First-principles data

According to LDA, BaZnSe$_2$ (space group No. 84) (remark: doubtful: it includes the strain energy of another functional's geometry) has a formation energy from the elements of -1.27 eV per atom.
At the r2SCAN+rVV10 level, In2SeS (space group Imm2) (remark: doubtful: it includes the strain energy of another functional's geometry) shows a formation energy from the elements of -0.69 eV per atom.
According to r2SCAN-L, Fe3Al5 (space group P4/mmm) (remark: doubtful: it includes the strain energy of another functional's geometry) has a formation energy from the elements of -0.33 eV per atom.
At the r²SCAN level, Zn$_3$Se$_2$Te (space group No. 157) shows a formation energy from the elements of -0.73 eV per atom.
At the r2SCAN+rVV10 level, Ba4AsBr5 (space group Immm) shows a formation energy from the elements of -2.40 eV per atom.
According to revTPSS, InGaAl8As4Sb6 (space group Pm) (remark: doubtful: it includes the strain energy of another functional's geometry) has a formation energy from the elements of -0.17 eV per atom.
According to SOGGA, SnGe (space group No. 4) (remark: doubtful: it includes the strain energy of another functional's geometry) has a formation energy from the elements of 0.07 eV per atom.
At the WC level, ZnHgSSe (space group No. 9) (remark: doubtful: it includes the strain energy of another functional's geometry) shows a formation energy from the elements of -0.47 eV per atom.
According to vdW-DF-C09, VMoCu10 (space group C2/m) (remark: doubtful: it includes the strain energy of another functional's geometry) has a formation energy from the elements of 0.23 eV per atom.
At the HSE06 level, IrB$_2$ (space group No. 59) (remark: doubtful: it includes the strain energy of another functional's geometry) shows a formation energy from the elements of -0.15 eV per atom.
At the r²SCAN level, BaCaY4O8 (space group F-43m) shows a formation energy from the elements of -3.59 eV per atom.
According to HSE06, Ru5Ir2Ni3 (space group P3m1) (remark: doubtful) has a formation energy from the elements of -0.01 eV per atom.
According to LDA, SrHSBr (space group No. 186) (remark: doubtful: it includes the strain energy of another functional's geometry) has a formation energy from the elements of -1.54 eV per atom.
At the SevenNet-l3i5 (machine-learned potential) level, HfTe$_5$ (space group No. 8) (remark: doubtful: it includes the strain energy of another functional's geometry) shows a formation energy from the elements of -0.43 eV per atom.
At the vdW-DF-C09 level, Hf$_2$PdCu$_2$ (space group No. 127) (remark: doubtful: it includes the strain energy of another functional's geometry) shows a formation energy from the elements of -0.30 eV per atom.
According to PBEsol, SrPt$_2$SnAs (space group No. 11) has a formation energy from the elements of -0.79 eV per atom.